{"compound": "K2SCl6(1 1 0)", "space_group": "C2/m", "system": "11.1 Å film", "method": "r2SCAN+D3(BJ)", "valence band maximum below the vacuum level [eV]": 6.59}
{"compound": "Ba3CaMg2", "space_group": "P4/mmm", "method": "HLE17", "DOS within ~0.4 eV of EF [states/eV per atom]": 1.289}
{"compound": "Ti3Ga", "space_group": "Pm-3n", "system": "Al atom occupying a Ga lattice site (Al_Ga), 1 in 8", "method": "hybrid DFT (HSE06)", "substitution energy [eV]": 0.44}
{"compound": "Sc5Pt4Sn", "space_group": "P4/mmm", "method": "optB88-vdW", "DOS within ~0.4 eV of EF [states/eV per atom]": 0.703}
{"compound": "FeCo3Al2", "space_group": "P4/mmm", "system": "Ni atom occupying a Co lattice site (Ni_Co) (8-fold site), 1 in 12", "method": "DFT (PBEsol)", "remark": "doubtful: the average over energy may be far from the value at the Fermi level itself, and can even change the other way", "DOS within ~0.4 eV of EF [states/eV per atom]": 0.511, "spin polarisation in the vicinity of the Fermi level [%]": -10.30}
{"compound": "Sc6Ag5Sn(0 0 1)", "space_group": "Immm", "system": "7.2 Å film", "method": "DFT (r2SCAN)", "specific surface energy [J m-2]": 1.28}
{"compound": "SrPd2InSi(1 0 0)", "space_group": "P4/nmm", "system": "8.7 Å film", "method": "OFR2", "remark": "doubtful: it includes the strain energy of another functional's geometry", "specific surface energy [J m-2]": 0.97}
{"compound": "ScZn2", "space_group": "P-62m", "system": "Ti atom occupying a Sc lattice site (Ti_Sc), 1 in 9", "method": "hybrid DFT (HSE06)", "substitution energy [eV]": 0.85}
{"compound": "CdHg7S4Se4", "space_group": "Pm", "system": "neutral vacant Hg site (Vac_Hg) (site 3 of 7), 32-atom cell", "method": "DFT (r2SCAN)", "mean outward relaxation of the nearest neighbours around the defect [Å]": -0.179, "maximum host-atom displacement [Å]": 0.268}
{"compound": "CuFe2S3", "space_group": "Pnma", "system": "neutral interstitial H atom (H_i), 24-atom cell, from the pure elements", "method": "hybrid DFT (HSE06)", "remark": "doubtful: it includes the strain energy of another functional's geometry", "ΔEf [eV]": -3.93}
{"compound": "PuTe", "space_group": "Fm-3m", "system": "Y substituting for Pu, 1 in 16", "method": "DFT (PBEsol)", "DOS within ~0.4 eV of EF [states/eV per atom]": 3.243, "spin polarisation in the vicinity of the Fermi level [%]": 91.97, "total magnetic moment per cell [μ_B]": 87.58, "largest local magnetic moment (spin contribution) [μ_B]": 5.250}
{"compound": "BaCa3Pd", "space_group": "P63/mmc", "system": "(10-10) surface, 21.1 Å film", "method": "r2SCAN+SOC", "remark": "doubtful", "DOS within ~0.2 eV of EF [states/eV per atom]": 0.909}
{"compound": "NiCu2Sb4", "space_group": "C2/m", "method": "PBEsol+DMFT", "remark": "doubtful: the cells may differ in a second way, such as a distortion that only some of them made, so their differences needn't come from the stated change", "mass enhancement factor": 1.052}
{"compound": "LaZrN2", "space_group": "R-3m", "system": "Pb atom occupying a Zr lattice site (Pb_Zr), 1 in 7", "method": "hybrid DFT (HSE06)", "DOS within ~0.4 eV of EF [states/eV per atom]": 0.216}
{"compound": "SrPbHf2O6", "space_group": "Amm2", "system": "Nb substituting for Hf, 1 in 6", "method": "hybrid DFT (HSE06)", "calculated max. energy gap near EF [eV]": 2.647, "calculated energy gap between occupied and unoccupied states [eV]": 1.735, "total magnetic moment per cell [μ_B]": 1, "largest local magnetic moment (spin contribution) [μ_B]": 0.480}
{"compound": "LaRu2In2B", "space_group": "P4/mmm", "system": "neutral vacant Ru site (Vac_Ru), 24-atom cell", "method": "DFT (r2SCAN)", "maximum host-atom displacement [Å]": 0.343}
{"compound": "SiGe3C4", "space_group": "Amm2", "method": "N12", "calculated band-gap energy [eV]": 2.17}
{"compound": "HfO2(0 1 0)", "space_group": "C2/m", "system": "11.8 Å film", "method": "DFT (LDA)", "valence band maximum below the vacuum level [eV]": 6.87}
{"compound": "PbSnTe2(11-20)", "space_group": "R-3m", "system": "6.7 Å film", "method": "DFT (r2SCAN)", "electron work function [eV]": 4.26}
{"compound": "Au3O4", "space_group": "P21/c", "system": "Pt substituting for Au (site 2 of 2), 1 in 12", "method": "r2SCAN+SOC", "remark": "doubtful: it includes the strain energy of another functional's geometry", "substitution energy [eV]": -0.97}
{"compound": "Bi2O2S(0 0 1)", "space_group": "Pnnm", "system": "7.6 Å film", "method": "hybrid DFT (HSE06)", "average nearest-neighbor distance ⟨dNN⟩ [Å]": 2.252, "extent of the slab's atomic coordinates along the surface normal [Å]": 6.071, "separation of the closest pair of atoms [Å]": 2.070}
{"compound": "HfZr3TiN5", "space_group": "I4mm", "method": "r2SCAN+SOC", "ΔHf [eV per atom]": -1.90}
{"compound": "ZrTi2Se6", "system": "neutral vacant Ti site (Vac_Ti) in a sheet, 27-atom cell", "method": "DFT (r2SCAN)", "remark": "doubtful", "electron affinity χ [eV]": 5.23}
{"compound": "KCuZrSe3", "space_group": "Cmcm", "system": "Bi atom occupying a Se lattice site (Bi_Se) (3-fold site), 1 in 18", "method": "DFT (r2SCAN)", "cell parameter a [Å]": 3.887, "cell length b [Å]": 14.88, "lattice constant c [Å]": 10.25, "⟨dNN⟩ (dopant site, 3-fold coordination) [Å]": 2.859, "ΔV/V (per-atom volumes) [%]": 1.412}
{"compound": "FeBi2F8", "space_group": "C2/m", "method": "DFT (PBEsol)", "V/N [Å³ per atom]": 14.4}
{"compound": "CaPdBN(1 0 0)", "space_group": "P4/nmm", "system": "13.1 Å film", "method": "r2SCAN+SOC", "remark": "doubtful: the gap is so narrow that the bands may be crossed or inverted", "calculated band-gap energy [eV]": 0.05}
{"compound": "CaSn2Br6", "space_group": "C2/m", "system": "sheet, 1 layer", "method": "r2SCAN+rVV10", "valence band maximum below the vacuum level [eV]": 6.66}
{"compound": "Ti4NbGa3(1 0 1)", "space_group": "I4/mcm", "system": "11.2 Å film", "method": "hybrid DFT (HSE06)", "electron work function [eV]": 3.94}
{"compound": "Nb6NiCu(1 0 0)", "space_group": "I4/mmm", "system": "4.6 Å film", "method": "hybrid DFT (HSE06)", "remark": "doubtful: it includes the strain energy of another functional's geometry", "specific surface energy [J m-2]": 2.17}
{"compound": "Ba3Ti2O6(1 0 1)", "space_group": "I4/mmm", "system": "11.7 Å film", "method": "DFT (PBEsol)", "DOS within ~0.2 eV of EF [states/eV per atom]": 0.473}
{"compound": "β-Ta2N(11-20)", "system": "7.9 Å film", "method": "N12", "DOS within ~0.2 eV of EF [states/eV per atom]": 0.573}
{"compound": "Nb2VW9", "space_group": "Immm", "method": "r2SCAN+SOC", "ΔE_mix vs. Fm-3m VW3 and Fm-3m NbW3 [meV per atom]": 9.024}